Simulation summary

Tl(Cd) (next to 4 Se) in CdZnSSe (Cm) (+1.5% biaxial strain in the (11-20) plane (indexed on the ordered cell), 12.5% Tl doping) was studied in DFT (PBEsol) (remark: doubtful: the moment doesn't fit the electron count, so bands are partly filled on this k-mesh), where its net spin moment of the cell equals 0.553 μB and its largest spin moment on one atom equals 0.083 μB. Within WC, MoNi3 (100) (Pmmn) (film thickness 8.5 Å) (remark: doubtful: it includes the strain energy of another functional's geometry) is found to have a surface energy of 2.6 J/m². Within SevenNet-l3i5 (machine-learned potential), Zn2SeO (Cmmm) is found to have a bulk modulus of 70 GPa. Within DFT (PBE), Cu(Zn) in Be3ZnO3Se (Pm) (1-in-4 replacement) is found to have a computed gap between filled and empty levels of 0.000 eV. Within DFT (PBE), dipotassium trisulfide (100) (Cmc21) (film thickness 11.0 Å) is found to have a mean distance to the nearest neighbour of 2.522 Å, a distance between the film's outermost nuclei of 10.50 Å and a shortest distance between two atoms of 2.083 Å. Within DFT (PBEsol), Li(Ag)[0] in Heusler LiAg2Sn (32 atoms/cell) is found to have a mean outward shift of the defect site's first shell of neighbours of 0.012 Å and a largest shift of a host atom of 0.033 Å. RuNiGe2 (001) (P21/m) (film thickness 6.3 Å) was studied in DFT (PBEsol), where its mean distance to the nearest neighbour equals 2.358 Å, its distance between the film's outermost nuclei equals 5.373 Å and its shortest distance between two atoms equals 2.336 Å. O(N) (site 6 of 6) in Ta3Mo2CrN6 (P3m1) (5.56% O doping) was studied in DFT (PBEsol), where its density of states within about 0.4 eV of the Fermi level equals 0.464 states/eV per atom. ordered Ga0.5Al0.5As (100) (C2) (film thickness 20.3 Å) was studied in DFT (LDA), where its computed band gap equals 1.0 eV. Within DFT (PBE), Vac(As)[0] in In3P2As (P3m1) (24-atom cell, chemical potentials of the pure elements) (remark: doubtful) is found to have a formation energy of 2.2 eV. ordered Hg0.4Zn0.6S (11-20) (R3m) (film thickness 7.8 Å) was studied in DFT (LDA), where its ionization energy equals 6.0 eV. The (110) surface of TiCrH (Amm2) (5.0 Å film) was studied in DFT (PBE) (remark: doubtful), where its work function equals 3.6 eV.